| formula | symmetry | system | method | result |
|---|---|---|---|---|
| CsErCdTe3 | Cmcm | at 300 K | r2SCAN+rVV10 | frequency below which heat is carried in 100 nm grains (50%) 34 cm-1; frequency below which heat is carried in 100 nm grains (90%) 87 cm-1 |
| Ga2Al2Sb2O9 | Pbam | - | DFT (r2SCAN) | static dielectric constant 14 |